[PBEsol] Ca2AuCuP2 (P-6m2), (10-10) in-plane biaxial strain of +1% (remark: without LO-TO splitting): highest zone-center phonon frequency = 304 cm-1
[PBEsol] RuPt (Pmma): electron-phonon coupling constant λ = 0.570, electrons' mean free path at 300 K = 3.335 nm
[HSE06] Sr4SbAs3H4 (Cm): hole mass (harmonic mean over directions) = 0.268 m_e, energy of mixing from SrAsH and SrSbH in the P21/m structure = 11.47 meV/atom
[SG4] AuLi (P2_13): density of states within about 0.2 eV of the Fermi level = 0.239 states/eV per atom
[HSE06] CsRb3Co2O4 (Amm2): formation energy = -1.30 eV/atom
[B3LYP+SOC] IrN2 (iridium pernitride) (P2_1/c), -0.75% uniaxial strain parallel to [100] (remark: without LO-TO splitting): highest zone-center phonon frequency = 917 cm-1
[r2SCAN] CoNiCuSn2 (P3m1), +2% biaxial strain in the (11-20) plane, other dimensions held: lowest optical phonon at the zone centre (negative if imaginary) = 96.39 cm⁻¹
[PBEsol] Mo2AlRh (Pmm2): volume = 14.6 Å³/atom
[PBEsol] Nb2AsP (Imm2) (remark: doubtful): electron-phonon coupling constant λ = 0.063, electrons' mean free path at 300 K = 34.19 nm
[rigid-ion Morse (force field)] Ca3ZnO4 (Cmmm): volume = 12.6 Å³/atom
[BEEF-vdW] Sn2PbSi (P3m1): formation energy = 0.25 eV/atom
[PET-OMAD-S (machine-learned potential)] ScGaAl2N4 (Pmm2): bulk modulus = 176 GPa
[r²SCAN+rVV10] AcCuF6 (C2/m): net magnetic moment = 0.00 μB/atom
[r2SCAN] TiMoGe4 (C2/m), at the lattice parameters of VMoGe4: electron-phonon coupling constant λ = 0.290, electrons' mean free path at 300 K = 10.29 nm
[HSE06] Pb4CdSTe4 (R-3m), +1% uniaxial strain along [1-100]: lowest optical phonon at the zone centre (negative if imaginary) = 10.76 cm⁻¹
[PBEsol] NbNiCuIn (F-43m): density of states within about 0.2 eV of the Fermi level = 0.572 states/eV per atom, mean Fermi velocity = 3.608 10⁵ m/s, shear modulus (Hill average) = 53.60 GPa, Young's modulus (Hill average) = 145.7 GPa, elastic constant C11 = 206.3 GPa, elastic constant C12 = 154.4 GPa